First-principles data

We ran PBE+D3(BJ) on SnMgO2 [Pm, no. 6] (remark: doubtful) and found that its harmonic mean of the directional hole effective masses is 2.531 m_0. When CsTlCl3 [Fm-3m] (-2% biaxial strain in the (001) plane) is calculated with DFT-r2SCAN, the harmonic mean of the directional hole effective masses is 0.555 m_0, the strain energy is 4.985 meV/atom and the avg. in-plane stress (+ = tension) is -1.074 GPa. When ordered Sc0.6In0.4N [C2/m, no. 12] (under uniaxial strain of -0.5% in the [001] direction) is calculated with DFT-PBEsol (remark: doubtful: the differences between the cells may be largely numerical noise or rounding), the harmonic mean of the directional hole effective masses is 0.523 m_0. When YSi2NbO8 [I-4, no. 82] (ε_biax = +0.75% in the (100) plane) is calculated with DFT-PBEsol, the harmonic mean of the directional hole effective masses is 1.463 m_0, the strain energy is 1.040 meV/atom and the avg. in-plane stress (+ = tension) is 2.550 GPa. We ran DFT (LDA) on Rb6ScAlO6 [Cm] and found that its harmonic mean of the directional hole effective masses is 3.917 m_0. We ran RPBE on SnHfPb2O6 [P4/mmm, no. 123] and found that its harmonic mean of the directional hole effective masses is 1.758 m_0. When Li4AgF5 [I4/mmm] is calculated with DFT-PBE, the harmonic mean of the directional hole effective masses is 1.035 m_0. We ran DFT-r2SCAN on SnSi6C7 [R3m, no. 160] (ε_biax = +1% in the (0001) plane) and found that its harmonic mean of the directional hole effective masses is 0.611 m_0, its strain energy is 3.635 meV/atom and its avg. in-plane stress (+ = tension) is 5.264 GPa. We ran GFN1-xTB (tight binding) on ordered WS0.5Se1.5 [Pmn21, no. 31] (ε_biax = -2.25% in the (001) plane, all other strains zero) (remark: doubtful) and found that its harmonic mean of the directional hole effective masses is 0.852 m_0. When a two-dimensional structure of ordered In0.75Ga0.25Te0.5Se0.5 (uniaxial strain of -2% in the sheet plane, transverse to the shortest primitive vector) is calculated with DFT-PBEsol (remark: doubtful), the harmonic mean of the directional hole effective masses is 0.238 m_0. We ran DFT-PBE on tetragonal Zn3P2 and found that its harmonic mean of the directional hole effective masses is 0.194 m_0. When chalcopyrite MgSiP2 [I-42d, no. 122] (uniaxial ε_[001] = +1.6%, ε⊥ = 0) is calculated with DFT-PBEsol, the harmonic mean of the directional hole effective masses is 0.336 m_0, the strain energy is 1.242 meV/atom and the uniaxial stress (tension positive) is 1.250 GPa. We ran GFN1-xTB (tight binding) on a two-dimensional structure of ReMo2NbS8 and found that its harmonic mean of the directional hole effective masses is 2.078 m_0. We ran rSCAN on AgLi7O4 [P-43m, no. 215] and found that its harmonic mean of the directional hole effective masses is 1.849 m_0. We ran DFT-PBEsol on GaScO3 [P63/mmc, no. 194] (ε_biax = +1% in the (0001) plane) and found that its harmonic mean of the directional hole effective masses is 1.047 m_0, its strain energy is 1.970 meV/atom and its avg. in-plane stress (+ = tension) is 2.920 GPa. We ran DFT-PBE on Zn2TlNaF6 [Pmm2, no. 25] (at 2.5 GPa) (remark: doubtful) and found that its harmonic mean of the directional hole effective masses is 1.579 m_0.